Calculated properties

At the r2SCAN+rVV10 level, NaBiTe2 (Fd-3m) shows a net magnetic moment of 0.00 μB per atom. According to r2SCAN meta-GGA, ScGaO3 (P63/mmc, #194) has a net magnetic moment of 0.00 μB per atom. At the r2SCAN meta-GGA level, η-MgZn2 (P63/mmc) shows a net magnetic moment of 0.00 μB per atom. At the r2SCAN meta-GGA level, K2BaYSe3Br (P21/m, #11) shows a net magnetic moment of 0.00 μB per atom. According to r2SCAN+rVV10, K2NiTe2 (Immm, #71) has a net magnetic moment of 0.00 μB per atom. At the r2SCAN meta-GGA level, KBaBiWO6 (P21/m, #11) shows a net magnetic moment of 0.00 μB per atom. According to r2SCAN+rVV10, K8Ag4InAl3As8 (P222) has a net magnetic moment of 0.00 μB per atom. At the HSE06 hybrid DFT level, LaIr3B2 (P6/mmm, #191) shows a net magnetic moment of 0.00 μB per atom. According to r2SCAN+rVV10, PbLuMn2Te8 (Amm2) has a net magnetic moment of 0.00 μB per atom. According to HSE06 hybrid DFT, Ge3Si (P-4m2, #115) has a net magnetic moment of 0.00 μB per atom. At the rev-vdW-DF2 level, Bi2PTe3I3 (P31m, #157) shows a net magnetic moment of 0.00 μB per atom. At the r2SCAN+rVV10 level, CsFeAlH6 (P-3m1, #164) shows a net magnetic moment of 0.00 μB per atom. According to r2SCAN meta-GGA, MnFeB6 (P-6m2, #187) (remark: the magnetic order is undecided) has a net magnetic moment of 0.19 μB per atom. At the r2SCAN+rVV10 level, Nb3TeIBr3Cl3 (Cm, #8) shows a net magnetic moment of 0.00 μB per atom. According to r2SCAN meta-GGA, Sc8ZrN6 (R-3, #148) has a net magnetic moment of 0.00 μB per atom. At the r2SCAN+U level, Bi2NiO6 (Pbcn, #60) shows a net magnetic moment of 0.00 μB per atom. According to r2SCAN meta-GGA, VB4 (Immm, #71) has a net magnetic moment of 0.00 μB per atom. At the r2SCAN meta-GGA level, VO (Pm-3m, #221) shows a net magnetic moment of 0.04 μB per atom. According to r2SCAN meta-GGA, AgHgAl2SbTe3 (Pmm2, #25) has a net magnetic moment of 0.00 μB per atom. According to r2SCAN+rVV10, NaP4N7 (C2/c, #15) has a net magnetic moment of 0.00 μB per atom. At the r2SCAN+U level, NdCr19O48 (R3) (remark: 4f moments left out; the magnetic order is undecided) shows a net magnetic moment of 0.04 μB per atom. At the r2SCAN meta-GGA level, Co9Al7 (Pm-3m, #221) shows a net magnetic moment of 0.00 μB per atom. According to rev-vdW-DF2, Bi2Sb2C3H6Te5Cl2 (P1, #1) has a net magnetic moment of 0.00 μB per atom. According to r2SCAN+rVV10, CuAuHg (F-43m) has a net magnetic moment of 0.00 μB per atom.